DFT results

W(NtBu)2(NMe2)2 adsorbed on bare Ru(0001), coverage 0.63 per nm², intact; rev-vdW-DF2 (remark: partly dissociated, with a bond stretched by over 18%; at best metastable, as a reacted form is lower in r2SCAN+rVV10); shortest W_ads–Ru_surf bond distance 2.37 Å
Cu vacancy on Al/Cu-terminated D513 Cu2Al3(11-20), ideal, unreconstructed surface; PBEsol + transition-state theory with r2SCAN vibrations (remark: the same calculation in r2SCAN missed its lab check on pure metals' adatoms; this ideal face wouldn't be stable in equilibrium); log₁₀(D∥ / cm² s⁻¹) of the defect at 300 °C, parallel to [001] -11.7; common logarithm of the surface mass-transport product δD (cm³/s) for diffusion along [001] in stoichiometric material at 100 °C -30.4; common logarithm of the surface mass-transport product δD (cm³/s) for diffusion along [001] in stoichiometric material at 300 °C -23.0; common logarithm of the surface mass-transport product δD (cm³/s) for diffusion along [001] in stoichiometric material at 400 °C -20.9
unimolecular gas-phase decomposition of Fe(CO)3(OH2) to Fe(CO)3 + H2O; ωB97M-V//ωB97X-D3(BJ) (remark: not checked against measurements); BDE at 0 K 0.75 eV
gaseous In(vinyl)3⁻, doublet, anion of: trivinylindium; ωB97X-D3(BJ); q_Hirshfeld(In) 0.18 e; Hirshfeld charge on each vinyl ligand -0.39 e; integrated spin density on the In atom (Hirshfeld partitioning) 0.71; Hirshfeld spin population on each vinyl ligand 0.10